Calculated properties

formula	case	method	remark	result
a-InGaZnO4 at a low density of 5.24 g/cm³	In atom (bonded to 5 O; 3.75 Å from the defect) at an O vacancy holding one H (charge -1; as H on metal; the missing O was bonded to 2 Ga and 1 Zn; nearest metals Ga at 1.7 Å, Ga at 1.8 Å, Zn at 3.1 Å, Zn at 3.3 Å and In at 3.4 Å)	LAK on r2SCAN geometries	such values missed their lab check, which had only other elements; a learned potential made the glass; metals trap two of the electrons, and in HSE06 such forms are almost never as stable as charge +1	QCC C_Q for In-115 90 MHz
amorphous In-Ga-Zn-O (In:Ga:Zn = 2:1:1)	In atom (with a share of the trapped electrons; neighbours O at 2.10, 2.17, 2.24 and 2.35 Å; nearest metal In at 2.91 Å; 3.29 Å from the defect) at interstitial H (charge -1; as a hydroxyl; nearest metals Zn at 2.4 Å, Ga at 2.9 Å, In at 2.9 Å, In at 2.9 Å and In at 3.0 Å)	HSE06 on r2SCAN geometries	such values missed their lab check, which had only other elements; a learned potential made the glass; it may ionize in a larger cell; metals trap two of the electrons, and in HSE06 such forms are almost never as stable as charge +1	QCC C_Q for In-115 -125 MHz; asymmetry η_Q of the quadrupole coupling tensor 0.61
amorphous In-Ga-Zn-O (In:Ga:Zn = 2:2:1)	In atom (bonded to 6 O at 2.08 to 2.26 Å), defect-free, melt-quenched sample 5	r2SCAN with semicore states	such values missed their lab check, which had only other elements; a learned potential made the glass	QCC C_Q for In-115 182 MHz
amorphous In-Ga-O with In:Ga = 3:1	In atom (bonded to 6 O at 2.11 to 2.51 Å), defect-free, melt-quenched sample 1	HSE06 on r2SCAN geometries	such values missed their lab check, which had only other elements; a learned potential made the glass	QCC C_Q for In-115 265 MHz
amorphous In-Ga-Zn-O (In:Ga:Zn = 4:1:1)	In atom (bonded to 5 O; 3.90 Å from the defect) at an O vacancy holding one H (charge -1; as H on metal; the missing O was bonded to 2 In, 1 Ga and 1 Zn; nearest metals Zn at 1.8 Å, In at 1.8 Å, Zn at 2.5 Å, In at 2.7 Å and In at 3.5 Å)	DFT (r2SCAN)	such values missed their lab check, which had only other elements; a learned potential made the glass; it may ionize in a larger cell; metals trap two of the electrons, and in HSE06 such forms are almost never as stable as charge +1	QCC C_Q for In-115 -221 MHz; asymmetry η_Q of the quadrupole coupling tensor 0.44
amorphous In2O3	In atom (neighbours O at 2.05, 2.13, 2.16, 2.17 and 2.37 Å; H at 1.93 Å; nearest metal In at 3.03 Å; 1.93 Å from the defect) at interstitial H (charge -1; as H on metal; nearest metals In at 1.9 Å, In at 2.0 Å, In at 2.9 Å, In at 3.0 Å and In at 3.2 Å)	DFT (r2SCAN)	such values missed their lab check, which had only other elements; a learned potential made the glass; usually not the lowest form at this charge	QCC C_Q for In-115 250 MHz; asymmetry η_Q of the quadrupole coupling tensor 0.72
amorphous In-Zn-O with In:Zn = 1:5	In atom (bonded to 6 O at 2.12 to 2.27 Å), defect-free, melt-quenched sample 2	DFT (r2SCAN)	such values missed their lab check, which had only other elements; a learned potential made the glass	QCC C_Q for In-115 90 MHz; asymmetry η_Q of the quadrupole coupling tensor 0.57
amorphous In-Zn-O with In:Zn = 2:1	In atom (bonded to 5 O at 2.05 to 2.28 Å), defect-free, melt-quenched sample 1	DFT (r2SCAN)	such values missed their lab check, which had only other elements; a learned potential made the glass	QCC C_Q for In-115 -224 MHz; asymmetry η_Q of the quadrupole coupling tensor 0.18
amorphous In-Ga-Zn-O (In:Ga:Zn = 4:2:3)	In atom (bonded to 4 O and 1 H; to 6 O without the defect; 2.16 Å from the defect) at an O vacancy holding two H (charge +2; as one H on metal and a hydroxyl; the missing O was bonded to 4 In; nearest metals In at 2.1 Å, In at 2.3 Å, In at 2.6 Å, In at 2.6 Å and In at 3.3 Å)	HSE06 on r2SCAN geometries	such values missed their lab check, which had only other elements; a learned potential made the glass	QCC C_Q for In-115 372 MHz
amorphous In-Ga-Zn oxide (In:Ga:Zn = 3:1:2)	In atom (bonded to 6 O at 2.06 to 2.39 Å), defect-free, quenched sample 7	DFT (r2SCAN)	such values missed their lab check, which had only other elements; a learned potential made the glass	QCC C_Q for In-115 -261 MHz; asymmetry η_Q of the quadrupole coupling tensor 0.35
amorphous In-Ga-Zn-O (In:Ga:Zn = 1:1:4)	In atom (with a share of the trapped electrons; neighbours O at 2.08, 2.12 and 2.15 Å; nearest metal In at 2.77 Å; 4.23 Å from the defect) at interstitial H (charge -1; as a hydroxyl; nearest metals Ga at 2.5 Å, Zn at 2.7 Å, In at 2.8 Å, Ga at 3.4 Å and Zn at 3.6 Å)	HSE06 on r2SCAN geometries	such values missed their lab check, which had only other elements; a learned potential made the glass; metals trap two of the electrons, and in HSE06 such forms are almost never as stable as charge +1; includes a lasting rearrangement of the glass	QCC C_Q for In-115 -290 MHz; asymmetry η_Q of the quadrupole coupling tensor 0.45
amorphous In-Ga-Zn-O (In:Ga:Zn = 2:1:2)	In atom (bonded to 5 O; 2.95 Å from the defect) at an O vacancy holding one H (charge -1; as H on metal; the missing O was bonded to 3 In; nearest metals In at 2.1 Å, In at 2.1 Å, In at 2.2 Å, Ga at 3.3 Å and In at 3.3 Å)	DFT (r2SCAN)	such values missed their lab check, which had only other elements; a learned potential made the glass; metals trap two of the electrons, and in HSE06 such forms are almost never as stable as charge +1	QCC C_Q for In-115 151 MHz; asymmetry η_Q of the quadrupole coupling tensor 0.86
amorphous In-Ga-Zn-O (In:Ga:Zn = 5:1:6)	In atom (bonded to 6 O; 3.61 Å from the defect) at an O vacancy (charge +2; the missing O was bonded to 4 In; nearest metals In at 1.8 Å, In at 2.2 Å, In at 2.2 Å, In at 2.8 Å and In at 3.6 Å)	DFT (r2SCAN)	such values missed their lab check, which had only other elements; a learned potential made the glass; includes a lasting rearrangement of the glass	QCC C_Q for In-115 253 MHz; asymmetry η_Q of the quadrupole coupling tensor 0.37
amorphous In-Ga-Zn-O (In:Ga:Zn = 2:1:3)	In atom (bonded to 6 O at 2.09 to 2.25 Å), defect-free, melt-quenched sample 1	HSE06 on r2SCAN geometries	such values missed their lab check, which had only other elements; a learned potential made the glass	QCC C_Q for In-115 -152 MHz
amorphous In-Zn oxide (In:Zn = 5:1)	In atom (bonded to 6 O at 2.04 to 2.42 Å), defect-free, quenched sample 1	DFT (r2SCAN)	such values missed their lab check, which had only other elements; a learned potential made the glass	QCC C_Q for In-115 254 MHz; asymmetry η_Q of the quadrupole coupling tensor 0.66
amorphous In-Ga-Zn oxide (In:Ga:Zn = 3:1:1)	In atom (bonded to 5 O at 2.09 to 2.36 Å), defect-free, quenched sample 4	DFT (r2SCAN)	such values missed their lab check, which had only other elements; a learned potential made the glass	QCC C_Q for In-115 124 MHz; asymmetry η_Q of the quadrupole coupling tensor 0.62
amorphous In-Ga-Zn-O (In:Ga:Zn = 1:2:1)	In atom (bonded to 5 O at 2.10 to 2.20 Å), defect-free, melt-quenched sample 1	HSE06 on r2SCAN geometries	such values missed their lab check, which had only other elements; a learned potential made the glass	QCC C_Q for In-115 246 MHz
amorphous In-Ga-O with In:Ga = 1:1	In atom (bonded to 6 O; 2.76 Å from the defect) at interstitial H (charge +1; as a hydroxyl; nearest metals Ga at 2.4 Å, In at 2.7 Å, In at 2.8 Å, Ga at 3.1 Å and Ga at 3.3 Å)	HSE06 on r2SCAN geometries	such values missed their lab check, which had only other elements; a learned potential made the glass	QCC C_Q for In-115 -62 MHz
amorphous In-Ga-Zn oxide (In:Ga:Zn = 1:4:1)	In atom (bonded to 6 O at 2.10 to 2.50 Å), defect-free, quenched sample 1	r2SCAN with semicore states	such values missed their lab check, which had only other elements; a learned potential made the glass	QCC C_Q for In-115 -250 MHz
amorphous In-Zn-O with In:Zn = 1:3	In atom (bonded to 4 O and 1 H; to 5 O without the defect; 1.87 Å from the defect) at an O vacancy holding one H (charge +1; as H on metal; the missing O was bonded to 2 In and 2 Zn; nearest metals Zn at 1.8 Å, In at 2.2 Å, In at 2.4 Å, Zn at 2.6 Å and Zn at 3.0 Å)	HSE06 on r2SCAN geometries	such values missed their lab check, which had only other elements; a learned potential made the glass	QCC C_Q for In-115 302 MHz
amorphous In-Ga-O with In:Ga = 2:1	In atom (bonded to 6 O at 2.08 to 2.50 Å), defect-free, melt-quenched sample 2	DFT (r2SCAN)	such values missed their lab check, which had only other elements; a learned potential made the glass	QCC C_Q for In-115 237 MHz; asymmetry η_Q of the quadrupole coupling tensor 0.76
amorphous In-Zn-O with In:Zn = 1:2	In atom (bonded to 6 O; 3.69 Å from the defect) at an O vacancy holding one H (charge -1; as H on metal; the missing O was bonded to 2 In and 2 Zn; nearest metals Zn at 1.9 Å, Zn at 2.0 Å, In at 2.2 Å, In at 2.4 Å and Zn at 3.3 Å)	LAK on r2SCAN geometries	such values missed their lab check, which had only other elements; a learned potential made the glass; it may ionize in a larger cell; metals trap two of the electrons, and in HSE06 such forms are almost never as stable as charge +1	QCC C_Q for In-115 249 MHz
amorphous In-Ga-Zn oxide (In:Ga:Zn = 10:1:1)	In atom (bonded to 6 O; 3.47 Å from the defect) at an O vacancy holding one H (charge -1; as H on metal; the missing O was bonded to 3 In and 1 Zn; nearest metals In at 1.7 Å, In at 2.0 Å, In at 2.3 Å, In at 3.5 Å and In at 3.9 Å)	LAK on r2SCAN geometries	such values missed their lab check, which had only other elements; a learned potential made the glass; it may ionize in a larger cell; metals trap two of the electrons, and in HSE06 such forms are almost never as stable as charge +1; the sign means little, as η is near 1	QCC C_Q for In-115 230 MHz
amorphous In-Ga-Zn-O (In:Ga:Zn = 1:3:6)	In atom (bonded to 5 O at 2.06 to 2.21 Å), defect-free, melt-quenched sample 3	DFT (r2SCAN)	such values missed their lab check, which had only other elements; a learned potential made the glass	QCC C_Q for In-115 258 MHz; asymmetry η_Q of the quadrupole coupling tensor 0.26